Computed values

the Cu-In-Ga compound CuInGa₅ [#123] was studied in r2SCAN, where its shortest Cu–Ga distance equals 2.52 Å and its shortest In–Ga distance equals 2.88 Å.
Within r2SCAN+U, the radium cobalt fluoride RaCoF₆ [#2] is found to have a shortest Co–F distance of 1.79 Å and a shortest Ra–F distance of 2.85 Å.
K2HgSe2 [C2/m] was studied in r2SCAN+rVV10, where its shortest Hg–Se distance equals 2.42 Å and its shortest K–Se distance equals 3.29 Å.
the tin sulfide SnS [#186] was studied in r2SCAN+rVV10, where its shortest Sn–S distance equals 2.63 Å.
the Ba-Mg-Zn-Al compound Ba₂Mg₆ZnAl [#166] was studied in r2SCAN, where its shortest Mg–Zn distance equals 2.62 Å, its shortest Mg–Al distance equals 2.85 Å and its shortest Ba–Mg distance equals 3.79 Å.
Within r2SCAN, the scandium niobium nitride Sc₃NbN₄ [#65] is found to have a shortest Nb–N distance of 2.19 Å and a shortest Sc–N distance of 2.23 Å.
Within r2SCAN, the sodium radium iridium oxide NaRa₂IrO₆ [#225] is found to have a shortest Ir–O distance of 1.90 Å, a shortest Na–O distance of 2.30 Å and a shortest Ra–O distance of 2.98 Å.
Within r2SCAN, Ba₂PuSbO₆ [#87] is found to have a shortest Sb–O distance of 2.00 Å, a shortest Pu–O distance of 2.31 Å and a shortest Ba–O distance of 2.83 Å.
the Er-Ni-Al compound Er₂Ni₂Al [#71] was studied in r2SCAN, where its shortest Ni–Ni distance equals 2.48 Å, its shortest Ni–Al distance equals 2.51 Å and its shortest Er–Ni distance equals 2.82 Å.
Within r2SCAN, the Ta-Cr-Al compound Ta₂Cr₃Al [#166] is found to have a shortest Cr–Cr distance of 2.41 Å, a shortest Cr–Al distance of 2.51 Å and a shortest Ta–Al distance of 2.84 Å.
Within r2SCAN, the La-Pd-Sn compound LaPd₂Sn [#62] is found to have a shortest Pd–Sn distance of 2.67 Å and a shortest La–Pd distance of 3.11 Å.
the rubidium silver mercury chloride Rb₃AgHg₂Cl₉ [#164] was studied in r2SCAN+rVV10, where its shortest Ag–Cl distance equals 2.56 Å, its shortest Hg–Cl distance equals 2.59 Å and its shortest Rb–Cl distance equals 3.64 Å.
CsNi2S3 [P-3m1] was studied in r2SCAN, where its shortest Ni–S distance equals 2.20 Å and its shortest Cs–Ni distance equals 3.50 Å.
ordered Hf₀.₈Ti₀.₂Ru [#123] was studied in r2SCAN, where its shortest Ti–Ru distance equals 2.71 Å and its shortest Hf–Ru distance equals 2.78 Å.
AgAuSn2 [R3m] was studied in r2SCAN, where its shortest Au–Sn distance equals 2.82 Å and its shortest Ag–Au distance equals 2.90 Å.
the Mg-Co-Al compound MgCo₂Al [#123] was studied in r2SCAN, where its shortest Co–Al distance equals 2.48 Å and its shortest Mg–Co distance equals 2.66 Å.
Within r2SCAN, the zirconium tantalum aluminum carbide ZrTaAlC [#186] is found to have a shortest Ta–C distance of 2.18 Å, a shortest Zr–C distance of 2.29 Å and a shortest Ta–Al distance of 2.88 Å.
C₁₆H₁₄N₂O₃ [#2] was studied in r2SCAN+rVV10, where its shortest H–N distance equals 1.03 Å, its shortest C–H distance equals 1.08 Å, its shortest C–O distance equals 1.21 Å, its shortest C–N distance equals 1.36 Å and its shortest C–C distance equals 1.38 Å.
CsPtAtO₆ [#149] was studied in r2SCAN, where its shortest Pt–O distance equals 1.99 Å, its shortest At–O distance equals 2.06 Å and its shortest Cs–O distance equals 3.04 Å.
the rhodium iridium germanide RhIrGe₂ [#11] was studied in r2SCAN, where its shortest Ir–Ge distance equals 2.48 Å and its shortest Rh–Ge distance equals 2.48 Å.
TiTa2Rh5 [Pbam] was studied in r2SCAN, where its shortest Ti–Rh distance equals 2.55 Å and its shortest Ta–Rh distance equals 2.65 Å.
Ba₆Ti₅S₁₅F [#20] was studied in r2SCAN, where its shortest Ti–F distance equals 2.10 Å, its shortest Ti–S distance equals 2.26 Å and its shortest Ba–S distance equals 3.16 Å.
MgPd4Ag [Cmmm] was studied in r2SCAN, where its shortest Mg–Pd distance equals 2.78 Å, its shortest Pd–Ag distance equals 2.78 Å and its shortest Pd–Pd distance equals 2.78 Å.
the titanium rhodium aluminum carbide Ti₃RhAl₂C [#227] was studied in r2SCAN, where its shortest Ti–C distance equals 2.16 Å and its shortest Rh–Al distance equals 2.51 Å.